Simulation summary

According to transition-state theory on r2SCAN+rVV10, the reaction [C4H10N]* + MoO2Cl2 → Cl* + [C4H10N]MoO2Cl* at a full inhibitor layer of butylamine (bound by BuNH2 → C4H10N* + ½ H2; 5.6 per nm²), less one molecule per cell, on TiN (100), bare (1.78 nm² cell, gas at 10 Pa) (remark: not checked against measurements; from a constrained structure, not a true saddle; no saddle was found; with estimated vibrations) has a log10(forward TOF / s⁻¹) at 400 °C, without the back reaction of 4.2.